1. L10 MnNi in P4/mmm: rMS-RPBEl average DOS within approximately ±0.4 eV of the Fermi level 0.807 states/eV per atom, maximum local spin moment 3.549 μB
2. AuCd-type MoPt, -1% uniaxial deformation along [001]: DFT (PBEsol) (remark: without LO-TO splitting) highest optical phonon frequency at Γ 233 1/cm